Computed values

Within r2SCAN on HSE06 geometries, a Sc-for-Hf substitution neighboring an O monovacancy in o-HfO2 (Pca2_1) (S = 1/2 center of charge +2 and roughly C1 symmetry, on the O site coordinated by 3 Hf at 2.10 Å on average) (remark: the electron may be partly the host's own) is found to have a net spin on all the Hf atoms of -0.03 electrons, a net spin on all the O atoms of 1.04 electrons and a net spin on all the Sc atoms of -0.01 electrons.